[DFT-PBEsol] low cristobalite (silicon(IV) oxide), (001) surface plane, film thickness 7.0 Å: electron affinity = 4.51 eV [experimental value: SiO2 (amorphous): electron affinity 0.9 eV (300 K, approximate)]
[DFT-PBEsol] InAl2As3 (indium aluminum arsenide) (space group P3m1, trigonal), (11-20) surface plane, film thickness 6.2 Å: electron affinity = 4.92 eV